Calculated properties

Q: What does MACE-MPA-0+D3(BJ) (machine-learned potential) give for a neutral Se-site vacancy (site 1 of 4) in In$_{3}$GaTe$_{2}$Se$_{2}$ (P3m1) (48-atom cell, from the pure elements)?
A: The E$_{f}$ is 2.25 eV.

Task: estimate the r2SCAN+D3(BJ) result for a nanosheet of ReSTe (P$\bar{1}$) (1 layer).
Answer: cleavage energy 0.42 J/m^2

Q: What does HSE06 give for a (100)-oriented surface of In$_{2}$Al$_{3}$Sb$_{5}$ (I$\bar{4}$m2) (4.5 Å film)?
A: The surface energy per unit area is 0.44 J/m^2.

Q: What does r²SCAN give for a neutral Rb-site vacancy in rubidium tellurate (I4/mmm) (35-atom cell)?
A: The net spin magnetic moment per cell is 1 μB and the maximum site-projected spin moment is 0.064 μB.

Task: estimate the PET-MAD-S 1.6 (machine-learned potential) result for Ag4Tl4S6TeSe (P1).
Answer: formation energy -0.24 eV/atom

Q: What does r²SCAN give for a thin (11$\bar{2}$0)-oriented layer of Rb$_{3}$HCl$_{2}$ (about 9 Å thick ({110} on the underlying cubic axes))?
A: The calculated electronic band gap is 3.35 eV.

Task: estimate the r²SCAN result for PdNiGe (P$\bar{6}$2m).
Answer: unit cell dimension a 6.234 angstrom, c lattice constant 3.574 angstrom, density ρ 9.843 g cm⁻³, ⟨d$_{NN}$⟩ 2.419 angstrom and shortest interatomic distance 2.369 angstrom
As measured, PdNiGe (PbFCl type, P4/nmm) has a density of 9.74 g/cm³ (X-ray density, X-ray diffraction).

Q: What does PET-MAD-S 1.6 (machine-learned potential) give for In$_{5}$GaAsPSb$_{4}$ (Cm)?
A: The G$_{Hill}$ is 23.62 GPa, the Young's modulus E in the Hill approximation is 60.91 GPa, the max. Γ phonon freq. (computed cell) is 290.8 1/cm, the formation energy referenced to the Cm phases of In$_{5}$GaAs$_{2}$Sb$_{4}$ and In$_{5}$GaP$_{2}$Sb$_{4}$ is -0.565 meV atom⁻¹, the Poisson's ratio ν$_{H}$ in the Hill approximation is 0.289 and the Vickers hardness predicted by an empirical model is 3.567 GPa.

Q: What does r²SCAN give for In4GaPAs4 (Cm)?
A: The formation energy is -0.39 eV/atom.

Task: estimate the r²SCAN result for a neutral Al vacancy in Ti5AlSb2 (C2/c) (32-atom cell, from the pure elements).
Answer: E$_{f}$ 3.41 eV

Task: estimate the PET-OMAD-S (machine-learned potential) result for Nb$_{3}$IrPt$_{2}$ (P4/mmm).
Answer: K$_{0}$ 230 GPa

Task: estimate the r²SCAN result for a mercury-for-silver substitution (Hg_Ag) in BeAg2SnTe4 (I-42m) (substitution level 1/8) (remark: doubtful: the average over energy may be far from the value at the Fermi level itself, and can even change the other way).
Answer: mean density of states in a window of roughly ±0.4 eV centred on E$_{F}$ 0.195 states/eV per atom

Task: estimate the r²SCAN result for a (100)-oriented surface of VPd (P4/nmm) (4.6 Å film).
Answer: WF 4.17 eV

Q: What does HSE06 give for a (001)-oriented surface of TiAgIn (C2/m) (9.6 Å film) (remark: doubtful: it includes the strain energy of another functional's geometry)?
A: The surface energy per unit area is 1.08 J/m^2.

Task: estimate the r²SCAN result for Ta substituting for Sn in ZnSnSb2 (I-42d) (1 in 8).
Answer: unit cell dimension a 6.306 angstrom, c lattice constant 12.62 angstrom, average bond length at the dopant site (4 nearest neighbors) 2.714 angstrom and per-atom volume change ΔV/V$_{0}$ -0.577 %

Task: estimate the LDA result for a (101)-oriented surface of AuGaSe$_{2}$ (P4$_{2}$/m) (13.2 Å film).
Answer: calculated electronic band gap 1.96 eV

Task: estimate the r²SCAN result for Si substituting for Sb (8-fold site) in RbSb (P21/c) (1 in 16).
Answer: ΔE$_{sub}$ 1.55 eV

Q: What does PBEsol give for a thin (101)-oriented layer of Ta$_{3}$B$_{2}$ (about 9 Å thick, with Hf for the outermost Ta)?
A: The mean density of states in a window of roughly ±0.2 eV centred on E$_{F}$ is 0.518 states/eV per atom.

Task: estimate the SevenNet-0 (machine-learned potential) result for a (100)-oriented surface of Zr$_{2}$MoGe$_{2}$ (P4/mbm) (6.8 Å film).
Answer: surface energy per unit area 1.99 J/m^2

Task: estimate the HSE06 result for a (11$\bar{2}$0)-oriented surface of Co$_{3}$NiCu$_{2}$ (P$\bar{6}$m2) (3.7 Å film) (remark: doubtful: the run may have ended in a false, metastable or unconverged electronic or spin state).
Answer: maximum site-projected spin moment 2.278 μB

Q: What does HSE06 give for a Zr atom occupying a Hf lattice site (12-fold site) in Hf$_{6}$VAs$_{2}$ (P31m) (1 in 18) (remark: doubtful: it includes the strain energy of another functional's geometry)?
A: The ΔE$_{sub}$ is -0.08 eV.

Task: estimate the r²SCAN result for a neutral F-site vacancy (site 1 of 4) in Ge$_{2}$OF$_{4}$ (Cc) (28-atom cell) (remark: doubtful: the result may have an error that comes from the set-up or the analysis).
Answer: maximum site-projected spin moment 0.145 μB

Task: estimate the AM05 result for a Nb atom occupying a Zr lattice site in Zr$_{3}$O (P6$_{3}$22) (1 in 18).
Answer: mean density of states in a window of roughly ±0.4 eV centred on E$_{F}$ 0.699 states/eV per atom

Task: estimate the vdW-DF2 result for an In atom occupying a Sn lattice site (site 2 of 2) in SrCa$_{3}$Sn$_{4}$O$_{12}$ (Pm) (1 in 8).
Answer: net spin magnetic moment per cell 0.940 μB and maximum site-projected spin moment 0.119 μB

Q: What does HSE06 give for a (010)-oriented surface of Sr$_{2}$Pt$_{2}$In (C2/c) (11.9 Å film)?
A: The mean density of states in a window of roughly ±0.2 eV centred on E$_{F}$ is 0.341 states/eV per atom.

Q: What does MACE-MPA-0 (machine-learned potential) give for a (100)-oriented surface of ZnVO$_{3}$ (Pnma) (10.2 Å film)?
A: The surface energy per unit area is 0.72 J/m^2.

Task: estimate the HSE06 result for a neutral N interstitial in TaW (P$\bar{1}$) (32-atom cell).
Answer: mean density of states in a window of roughly ±0.4 eV centred on E$_{F}$ 0.503 states/eV per atom

Task: estimate the PBEsol result for a Si atom occupying a P lattice site in In$_{3}$GaPSb$_{3}$ (P1) (1 in 4) (remark: doubtful).
Answer: ΔE$_{sub}$ 1.06 eV

Task: estimate the r²SCAN result for K$_{4}$PdAs$_{2}$ (R$\bar{3}$m).
Answer: V/N 35.9 Å³ per atom

Q: What does SevenNet-0 (machine-learned potential) give for Pd$_{2}$Pt$_{6}$In (Imm2)?
A: The formation energy is -0.17 eV/atom.

Q: What does HSE06 give for a (11$\bar{2}$0)-oriented surface of In$_{3}$AlN$_{4}$ (R$\bar{3}$m) (8.0 Å film)?
A: The calculated electronic band gap is 0.21 eV.

Q: What does r²SCAN give for a neutral Te-site vacancy (next to 2 Ti and 1 Zr) in a sheet of Ti$_{2}$ZrMoTe$_{8}$ (24-atom cell) (remark: not the ground state; doubtful)?
A: The WF is 4.96 eV.